Task: estimate the MACE-MPA-0 (machine-learned potential) result for Li9Sb2As (space group Immm, No. 71).
Answer: transverse wave speed cT in a polycrystalline solid 2.978 km/s and Debye temperature from elastic constants 383.0 K

Q: What does HSE give for a (001)-oriented surface of Mo6Ta5Hf (space group Immm, No. 71) (13.6 Å thick film)?
A: The calculated band gap Eg is 0.00 eV.

Q: What does PET-OMAD-S (machine-learned potential) give for a (110)-oriented surface of ZnCaP (space group C2/m, No. 12) (7.4 Å thick film)?
A: The γ_surf is 1.01 J/m2.

Q: What does r²SCAN give for Re substituting for Ru in RuO2 (space group P42/mnm) (1 in 8) (remark: doubtful: the cells may be in different spin or electronic states, so their differences needn't come from the stated change)?
A: The unit-cell parameter a is 4.512 angstrom, the unit cell dimension c is 3.114 angstrom and the relative change in mean atomic volume is 1.671 %.

Q: What does LDA give for a (001)-oriented surface of Ir4BaSi4 (space group I4/m, No. 87) (6.1 Å thick film)?
A: The mean density of states in a window of roughly ±0.2 eV centred on EF is 0.655 states/eV per atom.

Q: What does GGA-PBEsol give for La4AgAu3 (space group Pm)?
A: The average volume per atom is 26.6 Å3/atom.

Q: What does r²SCAN give for a (11-20)-oriented surface of SnPbK2As2 (space group P3m1, No. 156) (10.5 Å thick film)?
A: The ionization energy is 3.56 eV.

Task: estimate the MS-PBEl result for a neutral In vacancy (site 3 of 7) in In7GaPAs7 (space group P1) (32-atom cell, from the pure elements) (remark: doubtful: it includes the strain energy of another functional's geometry).
Answer: formation energy 3.14 eV

Q: What does GGA-PBEsol give for Au5Co (space group P4/mmm, No. 123)?
A: The average volume per atom is 16.0 Å3/atom.

Q: What does GGA-PBEsol give for Cu2NiSi (space group I-4m2, No. 119)?
A: The Debye temperature from elastic constants is 400.4 K.

Q: What does HSEsol give for a (010)-oriented surface of Zn2MgS2Se (space group Imm2, No. 44) (11.8 Å thick film) (remark: doubtful: it includes the strain energy of another functional's geometry)?
A: The γ_surf is 0.53 J/m2.

Task: estimate the SevenNet-l3i5 (machine-learned potential) result for a sodium atom occupying a calcium lattice site in CaCsHF2 (space group P4/mmm, No. 123) (1 of 6 replaced).
Answer: energy of substitution 2.64 eV

Q: What does LDA give for a titanium atom occupying a calcium lattice site in Al3Ag4MgCa2 (space group P-4m2, No. 115) (with 25% titanium)?
A: The mean density of states in a window of roughly ±0.4 eV centred on EF is 0.502 states/eV per atom, the net spin magnetic moment per cell is 0.000 μ_B and the largest local magnetic moment (spin contribution) is 0.000 μ_B.

Task: estimate the HSE result for a neutral Au vacancy (next to 10 Au) in SrAu11Cu (space group P-1) (26-atom cell).
Answer: mean density of states in a window of roughly ±0.4 eV centred on EF 0.218 states/eV per atom

Q: What does PBEsol+DMFT give for TiFe3Bi3PbO12 (space group P1, No. 1) (remark: not the ground state)?
A: The largest long-lived d-shell local moment in the paramagnetic state is 4.691 μ_B and the largest instantaneous d-shell moment m_inst is 4.720 μ_B.

Q: What does DSH give for Ca2Ta2O7 (space group Fd-3m)?
A: The calculated maximum bandgap in the neighbourhood of the Fermi energy is 4.816 eV and the calculated occupied-unoccupied gap is 4.816 eV.

Task: estimate the LDA result for a tin atom occupying an aluminum lattice site in AlZnCuNi (space group P4mm, No. 99) (1 of 8 replaced) (remark: doubtful: it includes the strain energy of another functional's geometry).
Answer: energy of substitution 1.41 eV

Q: What does r²SCAN give for a (100)-oriented surface of YBa2O3F (space group P4/nmm, No. 129) (4.3 Å thick film)?
A: The E_vac − E_CBM is 0.79 eV.

Q: What does r2SCAN+SOC give for a (001)-oriented surface of InAg3La3 (space group P-1, No. 2) (14.6 Å thick film)?
A: The mean density of states in a window of roughly ±0.2 eV centred on EF is 0.909 states/eV per atom.

Q: What does HSE give for a (100)-oriented surface of Cd2OSe (space group Pnma, No. 62) (12.0 Å thick film)?
A: The calculated band gap Eg is 0.99 eV.

Task: estimate the mBEEF result for a lanthanum atom occupying a zirconium lattice site (site 2 of 2) in SnZrS3Se (space group P3m1, No. 156) (1 of 6 replaced) (remark: doubtful: it includes the strain energy of another functional's geometry).
Answer: energy of substitution 0.53 eV

Q: What does GGA-PBEsol give for Ac2SeTeH2 (space group P-3m1, No. 164)?
A: The average volume per atom is 22.7 Å3/atom.

Q: What does GGA-PBEsol give for a neutral carbon-site vacancy in Sc8C2O (space group C2/m, No. 12) (33-atom simulation cell, with respect to the elemental phases)?
A: The formation energy is 1.76 eV.

Task: estimate the r2SCAN+rVV10 result for a neutral Te vacancy (5-fold site) in Sc4SbTe4 (space group C2/m) (27-atom cell, from the pure elements) (remark: doubtful: it includes the strain energy of another functional's geometry).
Answer: formation energy 4.05 eV